transition-state theory on rev-vdW-DF2//r²SCAN+rVV10 run on amorphous SiO2 with 4.1 OH per nm², reaction [C2H3O2]* + MoOF4 → F* + [C2H3O2]MoOF3 at a full inhibitor layer of acetic acid (bound by AcOH + OH* → C2H3O2* + H2O; 3.4 per nm²), 1.45 nm² cell, gas at 10 Pa (remark: not checked against measurements; from a constrained structure, not a true saddle; one patch of a glass that a learned potential made; the slab has a lower form; with estimated vibrations) finished: log10 of the site-normalized net reaction rate in s⁻¹ at 250 °C, with competing channels neglected = 1.0, log10 of the site-normalized net reaction rate in s⁻¹ at 400 °C, with competing channels neglected = 0.6, log10 of the site-normalized net reaction rate in s⁻¹ at 550 °C, with competing channels neglected = 0.4